Simulation summary

compound, symmetry, system, theory, remark, result
4H-SiC, P63mc, "B on Si's site next to F on C's site, in its lowest form at each charge", HSE06, not checked against measurements, "change in formation energy at a hydrostatic volume change of -1.5% (charge +2, Fermi level at the valence band top) -54 meV; change in formation energy at a hydrostatic volume change of +1.5% (charge +2, Fermi level at the valence band top) 47 meV; change in formation energy at -2% biaxial strain in the (001) plane (charge +2, Fermi level at the valence band top) 33 meV; change in formation energy at -1% strain under uniaxial stress along [100] in the most favourable orientation (charge +2, Fermi level at the valence band top) 42 meV; change in formation energy at +1% strain under uniaxial stress along [100] in the most favourable orientation (charge +2, Fermi level at the valence band top) 47 meV"
vitreous Al2SiO5, -, one N2 molecule, PBE0-D3(BJ) on r2SCAN+rVV10 geometries, "not checked against measurements; a learned potential made the glass; in some cells a lower path may be missing, or counted from a lower form of the glass, or the top is approximate, as no saddle converged", "barrier to diffusion (highest point of the easiest path through the glass, relative to the lowest site, median over 5 cells) 2.71 eV"
AlH2(EtCp) adsorbed on Al/Co-terminated CoAl(110), -, -, optB88-vdW//rev-vdW-DF2, "the same calculation in rev-vdW-DF2 missed its lab check; some starts fell apart, so it may be short-lived", "adsorption energy (negative if bound) -3.64 eV; formation energy (against Al(s), CH4(g) and H2(g)) 3.90 eV"
isolated system of one neutral arsenic atom and one neutral rhodium atom, -, "lab energies for As on stationary Rh, classical scattering off the repulsive wall of the lowest electronic state found", scalar-relativistic r2SCAN, not checked against measurements, nuclear stopping cross section (at 173 eV) 368 eV Å²; nuclear stopping cross section (at 518 eV) 720 eV Å²; nuclear stopping cross section (at 1728 eV) 1300 eV Å²; nuclear stopping cross section (at 5184 eV) 2080 eV Å²
sapphire (alumina), -, "interstitial N (N(i)), charge +2, spin 1/2, about C1 symmetry, nucleus: O with 1 N at 1.37 Å and 3 Al at 1.97 to 2.15 Å, 1.37 Å from the atom with the most spin", HSE06, "a lower, rearranged state exists", net p spin on the atom (in its PAW sphere) 0.050 electrons
Al2La, Fd-3m, off-center Cl on the Al site, r2SCAN + defect scattering theory, not checked against measurements, residual resistivity in the dilute limit 41.3 μΩ cm per at.%
zinc-blende gallium arsenide, F-43m, "C incorporated on the Ga sublattice (C(Ga)), neutral charge state, 1 unpaired electron, defect concentration 1 × 10²⁰ cm⁻³, T = 300 K, RTA", PBEsol (partly with r2SCAN force constants) + T-matrix and Boltzmann transport, "the same calculation in r2SCAN missed its lab check; leaves out scattering by the defect's spin or reorientation; the change in the bonds probably reaches beyond the atoms calculated; from a small supercell, whose images affect the defect strongly", phonon frequency (below which 50% of the heat is carried) 1.4 THz; phonon mean free path (below which 50% of the heat is carried) 260 nm
bare β-Si3N4(0001), -, "surface Si atom (bonded to 3 N, and to O of the adsorbate; 0.2 Å below the adsorbate-free surface's top heavy atom) beside intact adsorbed CO, coverage 0.67 per nm²", PBEsol ΔSCF on r2SCAN+rVV10 geometries, "its lab check passed, but had no case like this; the surface is metastable, as it has a lower form", "core-level Si 2p3/2 binding energy (from the vacuum level of the adsorbate-free surface, calibrated to one measured line) 108.42 eV; core-level Si 2p3/2 binding-energy shift (relative to the substrate's own line) 1.69 eV"
amorphous InGaZnO4, -, "O atom (bonded to 2 In and 1 Ga; 3.35 Å from the defect) at an O vacancy holding one H (charge -1; as H on metal; the missing O was bonded to 2 In, 1 Ga and 1 Zn; nearest metals In at 2.1 Å, Ga at 2.1 Å, Zn at 2.2 Å, In at 2.3 Å and Zn at 3.3 Å)", LAK on r2SCAN geometries, "such values missed their lab check; a learned potential made the glass; it may ionize in a larger cell; metals trap two of the electrons, and in HSE06 such forms are almost never as stable as charge +1", quadrupole coupling C_Q of ¹⁷O 3.52 MHz
Mo(110) surface with a 1/2 ML (2×1) oxygen overlayer in threefold sites, -, "C atom (bonded to 3 H and C) of intact adsorbed butanal, 0.89 nm⁻² coverage", r2SCAN on r2SCAN+rVV10 geometries, the hole is probably overscreened in this small cell, "Bader charge of C (with the core hole, counting its charge) -1.09 e; adsorbate's gain of Bader electrons with the core hole (which overstates the charge transfer) 0.31"
isolated O adatom on the bare GaN(10-10) surface, -, -, transition-state theory on r2SCAN+rVV10, this method missed its lab check on barriers; the search for paths was incomplete, rate per path of hopping in the second easiest direction (25 °C) 1.1e-08 s⁻¹; rate per path of hopping in the second easiest direction (100 °C) 0.00020 s⁻¹; rate per path of hopping in the second easiest direction (250 °C) 15 s⁻¹; rate per path of hopping in the second easiest direction (400 °C) 7400 s⁻¹
OC(O)C(O)CC(O)O on the (111) surface of copper, -, -, RPBE//rev-vdW-DF2, the same calculation in rev-vdW-DF2 missed its lab check, "formation energy (against H2O(g), CH4(g) and H2(g)) 11.34 eV"